Simulation summary

- CH3CN/Mo(110): detailed balance with unit sticking on RPBE//rev-vdW-DF2 (remark: the same calculation in rev-vdW-DF2 missed its lab check on binding energies) log10 of the rate constant for desorption in s⁻¹ at 200 °C -6.2, log10 of the rate constant for desorption in s⁻¹ at 300 °C -2.1, log10 of the rate constant for desorption in s⁻¹ at 400 °C 0.7
- ScCp3 adsorbed on Al/Sc-terminated Al3Sc(111): detailed balance with unit sticking on optB88-vdW//rev-vdW-DF2 (remark: the same calculation in rev-vdW-DF2 missed its lab check on binding energies) log10 of the rate constant for desorption in s⁻¹ at 200 °C 2.1, log10 of the rate constant for desorption in s⁻¹ at 300 °C 4.8, log10 of the rate constant for desorption in s⁻¹ at 400 °C 6.6
- CH3C(CH3)O adsorbed on Al-terminated Al3Ti(110): detailed balance with unit sticking on optB88-vdW//rev-vdW-DF2 (remark: the same calculation in rev-vdW-DF2 missed its lab check on binding energies) log10 of the rate constant for desorption in s⁻¹ at 200 °C 4.9, log10 of the rate constant for desorption in s⁻¹ at 300 °C 7.3, log10 of the rate constant for desorption in s⁻¹ at 400 °C 8.9
- adsorbed SiH2F2 on Si-terminated Mo3Si(110): detailed balance with unit sticking on RPBE//rev-vdW-DF2 (remark: the same calculation in rev-vdW-DF2 missed its lab check on binding energies) log10 of the rate constant for desorption in s⁻¹ at 200 °C 8.4, log10 of the rate constant for desorption in s⁻¹ at 300 °C 9.9, log10 of the rate constant for desorption in s⁻¹ at 400 °C 10.9
- Ru(cymene)(tmm) adsorbed on Ru(0001), cymene: p-cymene, tmm: trimethylenemethane: detailed balance with unit sticking on r2SCAN+rVV10//rev-vdW-DF2 (remark: the same calculation in rev-vdW-DF2 missed its lab check on binding energies) log10 of the rate constant for desorption in s⁻¹ at 200 °C -6.3, log10 of the rate constant for desorption in s⁻¹ at 300 °C -2.0, log10 of the rate constant for desorption in s⁻¹ at 400 °C 1.0
- SiCl4 surface species on an MoSi2(112) slab (tetragonal, Si-terminated): detailed balance with unit sticking on rev-vdW-DF2 (remark: this method missed its lab check on binding energies) log10 of the rate constant for desorption in s⁻¹ at 200 °C 12.0, log10 of the rate constant for desorption in s⁻¹ at 300 °C 12.5, log10 of the rate constant for desorption in s⁻¹ at 400 °C 12.9
- SiFI3 adsorbed on Si/Ti-terminated Ti5Si3(0001): detailed balance with unit sticking on r2SCAN+rVV10//rev-vdW-DF2 (remark: the same calculation in rev-vdW-DF2 missed its lab check on binding energies; run without spin, with rev-vdW-DF2's change with spin added; some starts fell apart, so it may be short-lived) log10 of the rate constant for desorption in s⁻¹ at 200 °C -2.1, log10 of the rate constant for desorption in s⁻¹ at 300 °C 1.0, log10 of the rate constant for desorption in s⁻¹ at 400 °C 3.1
- AlCpCl2 adsorbed on Al-terminated RuAl(100): detailed balance with unit sticking on RPBE//rev-vdW-DF2 (remark: the same calculation in rev-vdW-DF2 missed its lab check on binding energies) log10 of the rate constant for desorption in s⁻¹ at 200 °C 5.2, log10 of the rate constant for desorption in s⁻¹ at 300 °C 7.4, log10 of the rate constant for desorption in s⁻¹ at 400 °C 8.9